First-principles data

When La5RhGe2 [#55] is calculated with r²SCAN, the Curie-Weiss temperature θ_CW is 47 K. When HfIr3Ga2 [P4/mmm] is calculated with r²SCAN, the principal component of the electric field gradient at the hafnium site is -9.69 ×10²¹ V/m², the Hf quadrupolar coupling magnitude is 789 MHz and the highest zero-field quadrupole resonance frequency of the Hf nuclei is 169 MHz. We ran r²SCAN on Sr12Pd6In [#204] and found that its Pd quadrupolar coupling magnitude is 95.8 MHz and its highest zero-field quadrupole resonance frequency of the Pd nuclei is 26.0 MHz. When an Ir(111)/rock salt-type LiF(001) stack is calculated with r2SCAN+rVV10, the interfacial distance is 3.07 Å.